Simulation summary

formula  space group  system  functional  lowest optical phonon at the zone centre (negative if imaginary) [cm⁻¹]
AuBiTe<sub>2</sub>  R-3m, #166  with the lattice vectors of InBiTe<sub>2</sub>  r²SCAN  -48.76
In<sub>2</sub>SbBi  I-42d, #122  -  GAM  31.20
scandium dioxide  P-1, #2  uniaxial [001] strain of +3%, laterally clamped  r²SCAN  69.26
RbK3Na2Sb2  P3m1  -  HSE06  39.75
TaRh2  Cmcm  -3.6% biaxial strain in the (010) plane  PBEsol  94.68
NiAs-type IrSn  -  external pressure of 6 GPa  optB86b-vdW  110.7
MoVS<sub>3</sub>Se  P3m1, #156  -  rVV10  28.71
RbAu<sub>2</sub>PTe<sub>4</sub>  I222, #23  -  HISS+SOC  11.63